Calculated properties

reactant complex of the gas-phase abstraction Ir(MeCp)(chd) + NH2 → Ir(cyclo[CH2CHCHCHCHCH])(MeCp) + NH3, doublet; chd: 1,3-cyclohexadiene by r²SCAN-D4//ωB97X-D3(BJ) (remark: not checked against measurements) → ΔH(298 K) relative to separated reactants -92.8 kJ mol⁻¹
prereaction complex for the addition MoOF4(g) + CH3OH(g) → Mo(CH3O)(OH)F4(g), singlet by r²SCAN-D4//ωB97X-D3(BJ) (remark: not checked against measurements) → ΔH(298 K) relative to separated reactants -34.5 kJ mol⁻¹
reactant complex of the gas-phase reaction HfCpCl3 + C6H5OH → Hf(OC6H5)CpCl2 + HCl, singlet; second reactant: a molecular model of a phenolic hydroxyl; surface modeled: an oxidised carbon mask, or a resist by r²SCAN-D4//ωB97X-D3(BJ) (remark: not checked against measurements) → ΔH(298 K) relative to separated reactants -30.9 kJ mol⁻¹
product complex of the vapor-phase ligand redistribution GaF3 + Al(C2H5)3 → Ga(C2H5)F2 + Al(C2H5)2F, singlet by ωB97M-V//ωB97X-D3(BJ) (remark: not checked against measurements) → ΔH(298 K) relative to separated reactants -327.2 kJ mol⁻¹
intermediate of the gas-phase reaction C6H5NH2 + SiCl(OSiH3)3 → HCl + Si(OSiH3)3(NHC6H5), singlet, whose only reacting bonds are the old H-N and the new Si-N; second reactant: a molecular model of a chloride; surface modeled: silica by r²SCAN-D4//ωB97X-D3(BJ) (remark: not checked against measurements) → ΔH(298 K) relative to separated reactants 13.3 kJ mol⁻¹
product adduct of the vapor-phase abstraction step TiI4 + H → TiI3 + HI, doublet by PBE0-D3(BJ)//ωB97X-D3(BJ) (remark: not checked against measurements) → ΔH(298 K) relative to separated reactants -104.6 kJ mol⁻¹
reactant-side complex (gas-phase ligand exchange, SiH(CH3)3 + AlH3 → SiH2(CH3)2 + AlH2(CH3)), singlet by PBE0-D3(BJ)//ωB97X-D3(BJ) (remark: not checked against measurements) → ΔH(298 K) relative to separated reactants -46.5 kJ mol⁻¹
product complex of the gas-phase protolysis Cu(acac)2 + HCl → Cu(acac)Cl + Hacac, doublet; Hacac: acetylacetone (enol), acac: acetylacetonate by PBE0-D3(BJ)//ωB97X-D3(BJ) (remark: not checked against measurements) → ΔH(298 K) relative to separated reactants -39.4 kJ mol⁻¹
product complex of the vapor-phase ligand redistribution Ni(CH2CHCH2)2 + AlH3 → NiH(CH2CHCH2) + AlH2(CH2CHCH2), singlet by PBE0-D3(BJ)//ωB97X-D3(BJ) (remark: not checked against measurements) → ΔH(298 K) relative to separated reactants -122.7 kJ mol⁻¹
product complex of the gas-phase reaction Hf(CH3O)3Cp + HOSiH2OSiH2OH → Hf(OSiH2OSiH2OH)(CH3O)2Cp + CH3OH, singlet; second reactant: a molecular model of a pair of neighbouring silanols; surface modeled: silica by PBE0-D3(BJ)//ωB97X-D3(BJ) (remark: not checked against measurements) → ΔH(298 K) relative to separated reactants -88.3 kJ mol⁻¹
an intermediate of the gas-phase ligand exchange MoI4 + AlH3 → MoHI3 + AlH2I, triplet, with both the old and the new bonds, off the path by r²SCAN-D4//ωB97X-D3(BJ) (remark: not checked against measurements) → ΔH(298 K) relative to separated reactants -101.7 kJ mol⁻¹
intermediate minimum on the potential energy surface for the gas-phase ligand exchange RhCl(CO)2 + Al(C2H5)3 → Rh(C2H5)(CO)2 + Al(C2H5)2Cl, singlet, with both the old and the new bonds by PW6B95-D3(BJ)//ωB97X-D3(BJ) (remark: not checked against measurements) → ΔH(298 K) relative to separated reactants -184.1 kJ mol⁻¹